DFT results

Crystal & Space group & Case & Method & Result \\
\hline
Pd2Si3 & P63/mmc & -1.2% uniaxial strain along [0001] & PET-OMat-S (machine-learned potential) & energy relative to the unstrained structure 1.093 meV per atom; longitudinal stress in uniaxial tension (+) or compression (−) -1.785 GPa \\
TiPtPd2 & Cmcm, No. 63 & - & SOGGA11 & formation energy per atom -0.8 eV per atom \\
Li5Cd4 & P-3m1, No. 164 & - & MACE-MPA-0 (machine-learned potential) & wavenumber of the lowest-lying optical phonon at the Brillouin zone centre (negative if imaginary) 43.78 cm^-1 \\
HfAu4Al3 & P4/mmm, No. 123 & - & MS-B86bl & formation energy per atom -0.5 eV per atom \\